compound; case; functional; remark; energy change on reactive adsorption of the gas-phase molecule (negative if exothermic) [eV]
hexafluorobutadiene adsorbed on GaN(0001), with OH on three in four of the top Ga atoms and H2O on the rest; coverage 0.95 per nm², reacted: split into C4H2OF5 (with H2O from the surface, on O) and F (on Ga), 1 C-F bond opened; rev-vdW-DF2//r2SCAN+rVV10; "not checked against measurements; the slab has an unscreened polarization field; the surface is metastable, as it has a lower form; other products may be lower"; -2.48
atomic N adsorbed on chlorinated α-Al2O3(0001), with 5.1 terminal Cl and 5.1 bridging OH per nm²; coverage 0.73 per nm², reacted: NHCl (with HCl from the surface, on Al); RPBE-D3//r2SCAN+rVV10; "not checked against measurements; other products may be lower"; -2.09
TaF5 adsorbed on bare monoclinic HfO2(-111); coverage 0.76 per nm², reacted: split into TaF4 (on Hf and O) and F (on Hf), 1 Ta-F bond opened; rev-vdW-DF2//r2SCAN+rVV10; "not checked against measurements; counts from the monomer, though the vapour can be largely dimers; other products may be lower"; -3.37
EtSH adsorbed on bare WC(0001), ending in W; coverage 1.14 per nm², reacted: split into C2H5S (on W) and H (on W), 1 S-H bond opened; r2SCAN+rVV10; "this method missed its lab check; other products may be lower"; -3.94
Hf(NMe2)4 adsorbed on AlN(0001), with OH on three in four of the top Al atoms and H2O on the rest; coverage 1.00 per nm², reacted: HfC8H26N4 (with H2 from the surface, on O), 1 C-H bond opened and 1 N-H bond formed; HSE06-D3//r2SCAN+rVV10; "not checked against measurements; the slab has an unscreened polarization field; the surface is metastable, as it has a lower form; other products may be lower"; -2.11
Zr(NEtMe)4 adsorbed on hydroxylated β-Ga2O3(010), with 5.8 terminal OH and 5.8 bridging OH per nm²; coverage 0.49 per nm², reacted: ZrC12H34N4 (with H2 from the surface, on O); r2SCAN+rVV10; "not checked against measurements; other products may be lower"; -2.86
InMe3 on the adsorbate-free Ru(10-10) surface; coverage 1.09 per nm², reacted: split into InCH3 (on Ru) and 2 × CH3 (on Ru), 2 In-C bonds opened; r2SCAN+rVV10 in VASP; this method missed its lab check; -4.75
SiH2Cl2 adsorbed on fluorinated wurtzite ZnO(0001), with 5.6 bridging F per nm²; coverage 0.92 per nm², reacted: split into SiH2FCl (with F from the surface, unbound) and Cl (on Zn), 1 Si-Cl bond opened; r2SCAN+rVV10; "not checked against measurements; the slab has an unscreened polarization field; other products may be lower"; -1.92
AlEt3 adsorbed on Ge(100)-(2×1), with one OH and one H on each dimer, and every OH on the same side of the row; coverage 0.78 per nm², reacted: split into AlC4H11O (with OH from the surface, on O) and C2H5 (on Ge), 1 Al-C bond opened; ωB97M-V//r2SCAN+rVV10; "not checked against measurements; counts from the monomer, though the vapour can be largely dimers; other products may be lower"; -3.00
adsorbed NH2 on 4H-SiC(000-1):H with every surface C site bearing one H; coverage 1.02 per nm², reacted: NH3 (with H from the surface, unbound); ωB97M-V//r2SCAN+rVV10; "not checked against measurements; other products may be lower"; -0.55
H2O2 adsorption on fluorinated bixbyite Y2O3(111), bridging F coverage 3.1 nm⁻²; coverage 0.52 per nm², reacted: split into O2H (on Y) and H (on O), 1 O-H bond opened; RPBE-D3//r2SCAN+rVV10; "not checked against measurements; other products may be lower"; -1.85
CF2 on the bare Si(111) (2×2) adatom–rest-atom surface; coverage 0.65 per nm², reacted: split into CF (on Si) and F (on Si), 1 C-F bond opened; RPBE-D3//r2SCAN+rVV10; "the same calculation in r2SCAN+rVV10 missed its lab check; other products may be lower"; -3.40
ClF3 adsorbed on bare GaAs(110); coverage 0.74 per nm², reacted: split into Cl (on As), F (on As) and 2 × F (on Ga), 3 Cl-F bonds opened; HSE06-D3//r2SCAN+rVV10; the same calculation in r2SCAN+rVV10 missed its lab check; -8.37
atomic N adsorbed on α-quartz SiO2(0001) with 9.7 F per nm²; coverage 0.70 per nm², reacted: NO (with O from the surface, on Si); HSE06-D3//r2SCAN+rVV10; "not checked against measurements; other products may be lower"; -0.64
Ru(η5-C5H5)2 adsorbed on clean Re(0001); coverage 0.95 per nm², reacted: split into RuC10H8 (on Re) and 2 × H (on Re), 2 C-H bonds opened; vdW-DF2; "the same calculation in r2SCAN+rVV10 missed its lab check; other products may be lower"; -0.90
Si2H6 adsorption complex on clean Pd(111); coverage 0.95 per nm², reacted: split into 2 × SiH (on Pd) and 4 × H (on Pd), 4 Si-H and 1 Si-Si bonds opened; rev-vdW-DF2; the same calculation in r2SCAN+rVV10 missed its lab check; -5.28